Computed values

We ran r²SCAN on an O atom (bonded to 2 Ga and 2 Zn; 2.64 Å from the defect) at an O vacancy (charge 0; the missing O was bonded to 1 In, 1 Ga and 2 Zn; nearest metals In at 1.6 Å, Zn at 1.8 Å, Ga at 2.3 Å, Zn at 2.8 Å and Ga at 3.4 Å) in amorphous InGaZnO4 quenched at 270 K/ps (remark: not checked against measurements; a learned potential made the glass; with the core hole its sign may differ) and found that its initial-state O 1s binding energy relative to the average for oxygen in the defect-free film is 1.12 eV and its defect-induced initial-state shift in the O 1s binding energy of the same atom is 0.26 eV.

When an O atom (bonded to 1 In and 2 Ga; 2.80 Å from the defect) at interstitial H (charge -1; as H on metal; nearest metals In at 1.9 Å, In at 2.0 Å, Ga at 2.8 Å, Ga at 3.0 Å and In at 3.3 Å) in amorphous InGaZnO_x (In/Ga/Zn molar ratio 2/2/1) is calculated with r²SCAN (remark: not checked against measurements; a learned potential made the glass; usually not the lowest form at this charge; without the cell's charged background, about 0.2 eV higher per unit of positive charge; with the core hole its sign may differ), the initial-state O 1s binding energy relative to the average for oxygen in the defect-free film is -0.11 eV and the defect-induced initial-state shift in the O 1s binding energy of the same atom is -0.10 eV.

When an O atom (bonded to 2 Ga and 1 Zn; to 1 In, 2 Ga and 1 Zn without the defect; 3.05 Å from the defect) at interstitial H (charge -1; as a hydroxyl; nearest metals Ga at 2.6 Å, In at 2.7 Å, In at 2.8 Å, In at 2.9 Å and Zn at 2.9 Å) in amorphous InGaZnO_x (In/Ga/Zn molar ratio 1/4/1) is calculated with r²SCAN (remark: not checked against measurements; a learned potential made the glass; metals trap two of the electrons, and in HSE06 such forms are almost never as stable as charge +1; includes a lasting rearrangement of the glass; without the cell's charged background, about 0.2 eV higher per unit of positive charge; with the core hole its sign may differ), the initial-state O 1s binding energy relative to the average for oxygen in the defect-free film is -0.89 eV and the defect-induced initial-state shift in the O 1s binding energy of the same atom is -0.63 eV.

When an O atom (bonded to 2 In and 1 Zn; 3.16 Å from the defect) at an O vacancy holding two H (charge 0; as two H on metals; the missing O was bonded to 4 In; nearest metals In at 1.9 Å, In at 2.4 Å, In at 2.6 Å, In at 3.5 Å and In at 3.6 Å) in amorphous In-Ga-Zn oxide (In:Ga:Zn = 2:1:1) is calculated with r²SCAN (remark: not checked against measurements; a learned potential made the glass; includes a lasting rearrangement of the glass; with the core hole its sign may differ), the initial-state O 1s binding energy relative to the average for oxygen in the defect-free film is -0.22 eV and the defect-induced initial-state shift in the O 1s binding energy of the same atom is 0.06 eV.